{"formula": "amorphous-phase In₂O₃", "case": "reaction In-O + HCl → In-Cl + H-O of one molecule with one In-O bond, averaged over 2 representative bonds", "xc": "rev-vdW-DF2 on r2SCAN+rVV10 geometries", "remark": "the same calculation in r2SCAN+rVV10 missed its lab check on reaction energies; a learned potential made the glass; the search is unsure in glasses with a metal; at some sites it includes a lasting rearrangement of the glass", "overall reaction energy from the free gas molecule and guest-free glass to the product (negative if downhill) [eV]": 1.66}
{"formula": "4H-SiC", "sg": "P63mc", "case": "Sc on Si's site next to interstitial C, 4H polytype, charge 0, spin 1/2, on the quasi-cubic site of Si, about Cs symmetry, nucleus: C with 3 Si at 1.81 to 1.83 Å and 1 Sc at 2.11 Å, 3.03 Å from the atom with the most spin", "xc": "r2SCAN on HSE06 geometries", "remark": "in a test radical the isotropic part was over 25% off the all-electron value", "isotropic HFCC for ¹³C [MHz]": 9.12, "¹³C anisotropic hyperfine parameter b (A∥ = a + 2b) [MHz]": 3.91}
{"formula": "magnesium oxide (MgO)", "case": "defect pair of a substitutional Al impurity at the Mg site and a vacancy on the Mg sublattice, charge 0, spin 1/2, about Cs symmetry, nucleus: O with 5 Mg at 2.14 to 2.22 Å, with the most spin", "xc": "HSE", "remark": "HSE06, which gave the structure, may spread the hole too far; its structure isn't quite that of the measured centre", "isotropic hyperfine interaction with the oxygen-17 nucleus [MHz]": -47.3, "anisotropic ¹⁷O hyperfine coupling constant b (A∥ = a + 2b) [MHz]": -116, "¹⁷O quadrupole coupling constant [MHz]": -14.6, "quadrupolar asymmetry parameter η_Q": 0.00, "site spin magnetisation (Voronoi-cell integration) [electrons]": 0.783, "atomic s spin population ρ_s (PAW sphere) [electrons]": 0.012}
{"formula": "ZnF₂(110)", "case": "ligand transfer F* + SnCl4 → Cl* + SnFCl3, which hands Cl to a top Zn atom (originally bonded to 5 F), 1.65 nm² surface cell", "xc": "HSE06-D3(BJ)//r2SCAN+rVV10", "remark": "r2SCAN+rVV10 missed its lab check on barriers; a higher saddle may lie on the way; the product has a lower form", "effective barrier including desorption, defined as the largest rise from any state to a later state [eV]": 2.14}
{"formula": "stibnite antimony trisulfide", "sg": "Pnma, #62", "case": "substitutional Ga impurity at the Sb site, 4c Wyckoff site, 5 S neighbors, mean distance 2.70 Å", "xc": "DD-RSH-CAM", "nearest-neighbour Ga–S distance, charge state 0 [Å]": 2.27, "off-centre displacement of the Ga atom at charge 0 [Å]": 0.65, "nearest-neighbour Ga–S distance, charge state -2 [Å]": 2.69, "off-centre displacement of the Ga atom at charge -2 [Å]": 0.32}
{"formula": "the aqueous oxidation of the Ge-Ge bond of GeH2(GeH3)-GeH3 (a cluster model of germanium) by H2O2", "case": "3 further explicit waters, etchant at 1 mol/L, one-step oxidation", "xc": "ωB97M-V/SMD//B3LYP-D4", "remark": "this method missed its lab check", "electronic energy of the transition state relative to the separated reactants (2 Ge-O bonds form, Ge-Ge breaks and O-O breaks) [kJ/mol]": 123.5}
{"formula": "perovskite GdScO3", "case": "(111) film at +2% biaxial strain, space group P21/c, pseudocubic axes a ≤ b ≤ c, single domain at 0 K and fixed strain", "xc": "GGA-PBEsol", "remark": "not checked against measurements", "out-of-plane dielectric constant between fields of ±1 MV/cm": 27.6, "P_ind normal to the film (E = 1 MV/cm) [μC/cm²]": 2.35, "stored energy density U (E = 1 MV/cm, out of plane) [J/cm³]": 1.18}
{"formula": "P42/nmc tetragonal HfO₂ containing 6.25% yttrium and 3.12% molybdenum on the metal sites", "case": "0 GPa, Hf₂₉Y₂MoO₆₄ quasirandom supercell, single configuration", "xc": "DFT-LDA", "remark": "the same calculation in r2SCAN+rVV10 missed its lab check; the tetragonal cell is distorted, and is tetragonal only on average; the cell is held, and may deform if free; functionals disagree widely", "average low-frequency dielectric constant at constant strain": 32.9, "smallest principal component of the clamped static dielectric tensor": 26.5, "intermediate principal component of the static permittivity tensor (clamped)": 30.7, "highest principal component of the static clamped-strain permittivity": 41.4}